First-principles data

Task: estimate the r2SCAN result for MgNiPd4Ga2 [No. 123].
Answer: unscreened plasma frequency 3.60 eV, root-mean-square Fermi velocity 6.12 ×10⁵ m/s, λ × ρ0 24.8 ×10⁻¹⁶ Ω m², smallest principal plasma frequency 3.40 eV, max. plasma freq. 3.96 eV and resistivity scaling figure of merit ρλ for the best axis 23.0 ×10⁻¹⁶ Ω m²

Q: What does r2SCAN+rVV10 give for AgCu2Se2 [No. 164]?
A: The unscreened plasma frequency is 3.33 eV, the root-mean-square Fermi velocity is 4.17 ×10⁵ m/s, the λ × ρ0 is 21.0 ×10⁻¹⁶ Ω m², the smallest principal plasma frequency is 1.01 eV, the max. plasma freq. is 4.02 eV and the resistivity scaling figure of merit ρλ for the best axis is 14.8 ×10⁻¹⁶ Ω m².

Q: What does r2SCAN give for La12Ni5Bi [Immm]?
A: The unscreened plasma frequency is 1.97 eV, the root-mean-square Fermi velocity is 2.16 ×10⁵ m/s, the λ × ρ0 is 29.4 ×10⁻¹⁶ Ω m², the smallest principal plasma frequency is 1.80 eV, the max. plasma freq. is 2.07 eV and the resistivity scaling figure of merit ρλ for the best axis is 25.9 ×10⁻¹⁶ Ω m².

Q: What does r2SCAN give for Ce4CO3 [R-3m]?
A: The unscreened plasma frequency is 2.62 eV, the root-mean-square Fermi velocity is 2.72 ×10⁵ m/s, the λ × ρ0 is 22.0 ×10⁻¹⁶ Ω m², the smallest principal plasma frequency is 2.56 eV, the max. plasma freq. is 2.65 eV and the resistivity scaling figure of merit ρλ for the best axis is 21.0 ×10⁻¹⁶ Ω m².

Task: estimate the r2SCAN result for HfNbZn2 [P4/mmm].
Answer: unscreened plasma frequency 4.81 eV, root-mean-square Fermi velocity 5.38 ×10⁵ m/s, λ × ρ0 12.1 ×10⁻¹⁶ Ω m², smallest principal plasma frequency 3.68 eV, max. plasma freq. 5.29 eV and resistivity scaling figure of merit ρλ for the best axis 9.80 ×10⁻¹⁶ Ω m²

Task: estimate the r2SCAN result for Nb2V3As2 [C2/m].
Answer: unscreened plasma frequency 3.02 eV, root-mean-square Fermi velocity 3.02 ×10⁵ m/s, λ × ρ0 17.7 ×10⁻¹⁶ Ω m², smallest principal plasma frequency 2.79 eV, max. plasma freq. 3.36 eV and resistivity scaling figure of merit ρλ for the best axis 14.0 ×10⁻¹⁶ Ω m²

Q: What does r2SCAN give for ThRuAsN [No. 129]?
A: The unscreened plasma frequency is 2.60 eV, the root-mean-square Fermi velocity is 4.30 ×10⁵ m/s, the λ × ρ0 is 34.4 ×10⁻¹⁶ Ω m², the smallest principal plasma frequency is 0.63 eV, the max. plasma freq. is 3.16 eV and the resistivity scaling figure of merit ρλ for the best axis is 23.8 ×10⁻¹⁶ Ω m².

Q: What does r2SCAN give for Mg3CuAg2 [No. 123]?
A: The unscreened plasma frequency is 8.18 eV, the root-mean-square Fermi velocity is 12.6 ×10⁵ m/s, the λ × ρ0 is 9.59 ×10⁻¹⁶ Ω m², the smallest principal plasma frequency is 8.14 eV, the max. plasma freq. is 8.20 eV and the resistivity scaling figure of merit ρλ for the best axis is 9.32 ×10⁻¹⁶ Ω m².